The etch step (*Ge)GeF3 + Br2(g) → *GeBr + GeBrF3(g) (Br2 breaking the last Ge-Ge back bond; once the site has reacted with 2 F2) on Ge(111) with one F on each top Ge atom (1.25 nm² surface cell) was studied in ωB97M-V//r²SCAN+rVV10 (remark: not checked against measurements; an adsorbed atom starts beneath the surface), where its adsorption energy before reaction (negative if bound) equals -0.35 eV and its reaction energy (from the separated reactants to the separated products) equals -1.69 eV.
Vanadium (V, which isn't a vacancy) on Zr's site in monoclinic ZrO2 (P21/c) (net spin 1 μB at charge 0 and 2 μB at charge -1) was studied in HISS + one-dimensional multiphonon theory with HSE06 coupling (remark: the carrier changes its orbital on the way; the host also self-traps holes; from an extrapolated curve; other routes probably dominate; such values missed their lab check badly, and real capture can be far faster), where its direct multiphonon capture cross-section at 300 K (hole capture at charge -1) equals 8.8e-20 cm².